Computed values

Q: What does HSE06 on r²SCAN geometries give for an O atom (bonded to 2 In and 2 Zn at 1.96 to 2.20 Å) in amorphous 2:3:1 indium-gallium-zinc oxide (quenched, defect-free, sample ID 1) (remark: such values missed their lab check; a learned potential made the glass)?
A: The nuclear quadrupole coupling constant C_Q of ¹⁷O is -2.08 MHz.

Task: estimate the r²SCAN with semicore states result for a Zn atom (bonded to 4 O at 1.93 to 1.97 Å) in amorphous 1:1:2 indium-gallium-zinc oxide (quenched, defect-free, sample ID 5) (remark: such values missed their lab check; a learned potential made the glass).
Answer: electric quadrupole interaction constant C_Q(⁶⁷Zn) -10.9 MHz

Q: What does DFT (r2SCAN) give for Al on Zr's site in a stack of orthorhombic Hf0.5Zr0.5O2 between W(001) electrodes with 6.0 more O per nm² (in orthorhombic Hf<sub>0.5</sub>Zr<sub>0.5</sub>O<sub>2</sub>, 8.1 Å from the outermost electrode plane at interface 1, site coordinated by 7 O, areal density 7.5×10¹³ cm⁻²) (remark: one site in one model)?
A: The charge state at the electrode Fermi level is -1 e, the defect-to-electrode electron transfer (Bader charge analysis) is -0.36, the charge state of the Al atom by Bader charge partitioning is 2.60 e and the d<sub>min</sub> of the Al atom (bond to O) is 1.91 angstrom.

Task: estimate the ωB97M-V//ωB97X-D3(BJ) result for gaseous CHClI (name: chloroiodomethyl radical).
Answer: C 2p character of the added electron's orbital in the geometry-optimised anion 49 %, I 5p character of the added electron's orbital in the geometry-optimised anion 18 %, C 2s character of the added electron's orbital in the geometry-optimised anion 17 %, Cl 3p character of the added electron's orbital in the geometry-optimised anion 13 % and excess-electron orbital RMS radius (optimised anion) 1.8 angstrom

Task: estimate the r²SCAN + Boltzmann transport with a constant mean free path result for CrB-type nickel monoboride (r2SCAN-relaxed structure, a < c < b) (remark: this method missed its lab check).
Answer: apparent carrier density 1/(e·abs(⟨R<sub>H</sub>⟩)) at 295 K 4.08 ×10²² cm⁻³ and carrier Hall mobility normalised to a mean free path of 1 nm at 295 K 1.41 cm²/Vs

Q: What does HSE06 on r²SCAN geometries give for a Zn atom (bonded to 4 O; 3.70 Å from the defect) at interstitial H (charge -1; as H on metal; nearest metals Zn at 1.7 Å, Zn at 1.8 Å, In at 3.1 Å, In at 3.4 Å and Zn at 3.7 Å) in amorphous InGaZnO<sub>4</sub> with a low mass density of 5.24 g cm⁻³ (remark: such values missed their lab check; a learned potential made the glass; the structure isn't a minimum in HSE06; usually not the lowest form at this charge; includes a lasting rearrangement of the glass)?
A: The electric quadrupole interaction constant C_Q(⁶⁷Zn) is 26.6 MHz.

Task: estimate the DFT-PBEsol result for tetragonal (P42/nmc) ZrO2 with Al on 6.25% of the cation sites and compensating vacancies on 1.56% of the O sites (stress-free, one quasi-random Zr30Al2O63 cell) (remark: not checked against measurements).
Answer: tr(ε<sub>∞</sub>)/3 5.43

Task: estimate the CCSD(T)//PBE0-D3(BJ) result for the gas-phase reaction Si2Cl6 + HF → SiFCl3 + SiHCl3 (remark: not checked against measurements; the barrier from the reactants' complex may be much higher).
Answer: Δ‡H (one step, 298 K, from separated reactants) 186.9 kJ mol⁻¹

Task: estimate the DFT-PBEsol result for a 2-atom In cluster on α-cristobalite SiO2(101) with 4.9 single silanols per nm² (lowest form found, unreacted with the surface) (remark: the same calculation in r2SCAN+rVV10 missed its lab check).
Answer: per-atom dissociation energy of the supported cluster into isolated adatoms 0.40 eV, adatom detachment energy (one atom, final state an isolated adatom) 0.80 eV and cluster binding energy per atom with respect to atoms in vacuum (> 0 if bound) 1.00 eV

Q: What does detailed balance with unit sticking on r²SCAN+rVV10//rev-vdW-DF2 give for the HCl adsorbate on a Ni/Si-terminated NiSi(010) slab (bulk axes b < a < c) (remark: the same calculation in rev-vdW-DF2 missed its lab check on binding energies)?
A: The log10 of the desorption rate constant in s⁻¹ at 200 °C is 11.2, the log10 of the desorption rate constant in s⁻¹ at 300 °C is 11.6 and the log10 of the desorption rate constant in s⁻¹ at 400 °C is 11.9.

Q: What does HSE06//r²SCAN+rVV10 give for the reaction O(surface) + 2 HBr(g) → 2 Br(surface) + H2O(g) on surface obtained from bare a-HfO<sub>2</sub> by exchanging 5.0 O per nm² for 2 Br apiece (A = 1.20 nm² per surface cell) (remark: not checked against measurements; a rebuilt layer, which a real surface needn't reach; one patch of a glass that a learned potential made)?
A: The average reaction energy from zero to this coverage is -1.06 eV and the average reaction energy from 2.5 per nm² to this coverage is -0.48 eV.

Q: What does r²SCAN+rVV10 give for bis(cyclopentadienyl)ruthenium adsorbed on amorphous Si3N4 with 4.3 NH2 and 4.3 NH per nm² (1.16 nm² cell) (remark: one patch of a glass that a learned potential made; the slab has a lower form)?
A: The nearest-neighbor distance from the molecule's Ru to surface H is 2.95 angstrom and the net Bader charge of the adsorbed molecule is 0.00 e.

Task: estimate the DLPNO-CCSD(T)/CBS//B3LYP-D4 plus ωB97M-V/SMD solvation result for water attack on SiF<sub>3</sub>-H with Si–H bond rupture in aqueous media (+3 explicit H2O, pure H2O, associative, not the lowest path found) (remark: this method missed its lab check; rough, as a constrained structure stands in for a saddle).
Answer: maximum Gibbs energy rise from the reactants or any minimum to a later transition state at 25 °C 78.4 kJ mol⁻¹

Q: What does r²SCAN+rVV10//rev-vdW-DF2 give for the reaction chain-C6* → CCCCC* + C* on Si-terminated tetragonal WSi2(112) (chain-C6: a chain of bare carbon atoms) (remark: not checked against measurements; the surface itself rearranges)?
A: The surface reaction energy ΔE, each adsorbate in its own cell is 0.71 eV.

Q: What does TASK give for near-interface V_N in a SiO<sub>2</sub>/Si<sub>3</sub>N<sub>4</sub> stack (3-coordinated site (all Si) in amorphous Si<sub>3</sub>N<sub>4</sub>, 5.0 Å away from interface 2) (remark: one site in one model; the glass itself may hold the carrier; not converged with the cell's size; the same calculation in HSE06 missed its lab check)?
A: The defect level (-1/-2) above E<sub>V</sub> of a-Si<sub>3</sub>N<sub>4</sub> is 3.85 eV and the defect level (-2/-3) above E<sub>V</sub> of a-Si<sub>3</sub>N<sub>4</sub> is 4.28 eV.

Q: What does RPBE//rev-vdW-DF2 give for the AlH<sub>2</sub>(acac) adsorbate on Mo(110) (acac: acetylacetonate) (remark: the same calculation in rev-vdW-DF2 missed its lab check; some starts fell apart, so it may be short-lived)?
A: The E<sub>ads</sub> (negative if bound) is -1.44 eV and the formation energy taking Al(s), CH<sub>4</sub>(g), H<sub>2</sub>O(g) and H<sub>2</sub>(g) as the reference states is 3.74 eV.

Task: estimate the RPBE//rev-vdW-DF2 result for the reaction Co(acac)3* → Co(CH3C(O)CHC(CH2)O)(acac)2* + H* on Co/Si-terminated CoSi(100) (acac: acetylacetonate) (remark: this method puts whole depositions too far uphill).
Answer: surface reaction energy ΔE, each adsorbate in its own cell -0.15 eV

Q: What does RPBE//rev-vdW-DF2 give for the reaction Al(CH3CH(CH2)CH3)3Cl* + RuCl3* → Al(CH3CH(CH2)CH3)2Cl* + Ru(CH3CH(CH2)CH3)Cl3* on Al-terminated RuAl(100) (remark: a bond is so stretched that an adsorbate may be little more than its pieces; the barrier may be far too high, as the path may not begin at the reactant's lowest pose; only an estimate, as no saddle converged)?
A: The E<sub>TS</sub> − E<sub>IS</sub>, with the reactants adsorbed separately as the initial state is 1.38 eV.

Q: What does r²SCAN ΔSCF on HSE06 geometries give for an N atom (bonded to 1 Al at 1.89 Å and 3 Ga at 1.95 Å; 5.1 Å from the defect's centre; 4.2 Å into the Al0.25Ga0.75N from the interface at the N face (000-1) of GaN) at an N vacancy (charge 0; spin moment 1 μB; 0.9 Å into the GaN from the interface at the N face (000-1) of GaN) in a stack of epitaxial Al<sub>0.25</sub>Ga<sub>0.75</sub>N constrained to the in-plane lattice of its GaN(0001) substrate (remark: atoms' shifts narrowly missed their lab check; one small model of the interface; the alloy is an ordered stand-in; the mean of any spin-split line; includes this model's interface dipole)?
A: The N 1s XPS peak shift towards higher binding energy from the mean peak position inside defect-free GaN is -0.08 eV.

Q: What does TASK on r²SCAN geometries give for SiGe (F-43m) with Ga on 6.25% of the Ge sites (1.5×10²¹ cm⁻³) (ordered alloy, periodic array of neutral dopants, at the undoped r2SCAN lattice, no spin-orbit coupling) (remark: not checked against measurements)?
A: The M<sub>rms</sub>·V<sub>cell</sub> for dopant scattering of holes (q = 0.80 Å⁻¹, states 0.36 eV from E<sub>v</sub>) is 90 eV Å³.

Task: estimate the PBE0-D3(BJ)//ωB97X-D3(BJ) result for the gas-phase dissociative ionization e⁻ + Ru(CO)3(NMe3) → Ru(CO)2(NMe3) + CO⁺ + 2 e⁻ (remark: not checked against measurements).
Answer: thermochemical threshold at 0 K 15.78 eV

Task: estimate the DFT-PBEsol result for the band of the symmetric Mo-O stretch of O bonded to Mo (one mode per cell) at the reacting site after the step Si-H* + MoO2Cl2 → Si-MoO2Cl* + HCl on Si(100)-(2×1), with one H on each dimer atom (1.2 nm² cell) (remark: the product may have lower forms).
Answer: average length of the bonds undergoing the stretching vibration 1.690 angstrom

Q: What does r²SCAN+rVV10 give for a C atom (bonded to 3 H and C) of intact adsorbed acetic acid on clean CoSi<sub>2</sub>(111) with the surface stacking sequence Si/Co/Si (adsorbed at a surface density of 0.91 × 10¹⁴ per cm²) (remark: at best metastable, as a reacted form is lower)?
A: The C-H bond distance is 1.09 angstrom, the bond length d(C-C) is 1.48 angstrom and the vertical offset Δz from the highest non-H atom of the pre-adsorption surface is 4.1 angstrom.

Q: What does hybrid DFT (HSE06) give for a Cu-for-Ga substitution in alpha-gallium nitride (charge 0, spin 1, about Cs symmetry, nucleus: Ga with 4 N at 1.94 to 1.96 Å, 3.18 Å from the atom with the most spin)?
A: The nuclear quadrupole coupling constant (NQCC) of gallium-69 is 6.32 MHz, the η<sub>Q</sub> is 0.58, the net spin within the atom's Voronoi cell is 0.003 electrons, the PAW-sphere s spin population of the atom is -0.002 electrons, the p contribution to the site's PAW-sphere spin magnetisation is -0.001 electrons and the d contribution to the site's PAW-sphere spin magnetisation is 0.005 electrons.